Simulation summary

MgAl<sub>4</sub>SiP<sub>6</sub> (#21), temperature: 300; r²SCAN; lattice thermal conductivity κ<sub>L</sub> in the c direction at 300 K from the phonon BTE with the r2SCAN functional 52.12 W/(m K)
B<sub>2</sub>O<sub>3</sub> (#9), temperature: 300; r²SCAN; lattice thermal conductivity κ<sub>L</sub> in the c direction at 300 K from the phonon BTE with the r2SCAN functional 107.27 W/(m K) [observed: B2O3 (amorphous): thermal conductivity = 0.52 W/(m K) (298 K, hot-wire)]
SmS<sub>2</sub> (#12), temperature: 300; r²SCAN; lattice thermal conductivity κ<sub>L</sub> in the c direction at 300 K from the phonon BTE with the r2SCAN functional 6.81 W/(m K); r2SCAN gain in phonon thermal conductivity at 300 K with all elements monoisotopic 2.9 %
AgAl<sub>2</sub>Si<sub>2</sub>As<sub>5</sub> (#5), temperature: 300, grain: 50; r²SCAN; lattice thermal conductivity κ<sub>L</sub> in the c direction at 300 K from the phonon BTE with the r2SCAN functional 9.17 W/(m K); bulk-normalised phonon thermal conductivity κ<sub>ph</sub>/κ<sub>ph</sub>,bulk at grain size d = 50 nm and T = 300 K (r2SCAN) 30 %
wurtzite-derived Mg<sub>2</sub>SbN<sub>3</sub> (#36), temperature: 300; r²SCAN; lattice thermal conductivity κ<sub>L</sub> in the c direction at 300 K from the phonon BTE with the r2SCAN functional 47.18 W/(m K)
YSc<sub>2</sub>Au<sub>3</sub>Sb<sub>4</sub> (#122), temperature: 300; r2SCAN+rVV10; lattice thermal conductivity κ<sub>L</sub> in the c direction at 300 K from the phonon BTE with the r2SCAN functional 1.01 W/(m K)
wurtzite MgTe (#186), temperature: 300; r2SCAN+rVV10; lattice thermal conductivity κ<sub>L</sub> in the c direction at 300 K from the phonon BTE with the r2SCAN functional 15.11 W/(m K)
zincblende MgSe, temperature: 300, grain: 20; r²SCAN; lattice thermal conductivity κ<sub>L</sub> in the c direction at 300 K from the phonon BTE with the r2SCAN functional 26.87 W/(m K)
Sr<sub>3</sub>Hg<sub>3</sub>Sb<sub>4</sub> (#220), temperature: 300; r²SCAN; lattice thermal conductivity κ<sub>L</sub> in the c direction at 300 K from the phonon BTE with the r2SCAN functional 0.43 W/(m K)
Au<sub>3</sub>TaTe<sub>4</sub> (#215), temperature: 300; r2SCAN+rVV10; lattice thermal conductivity κ<sub>L</sub> in the c direction at 300 K from the phonon BTE with the r2SCAN functional 1.84 W/(m K)
YFe<sub>3</sub>RhAs<sub>12</sub> (#148), temperature: 300; r²SCAN; lattice thermal conductivity κ<sub>L</sub> in the c direction at 300 K from the phonon BTE with the r2SCAN functional 1.80 W/(m K)
ZrGeO4 (I41/a), temperature: 300; r²SCAN; lattice thermal conductivity κ<sub>L</sub> in the c direction at 300 K from the phonon BTE with the r2SCAN functional 9.65 W/(m K)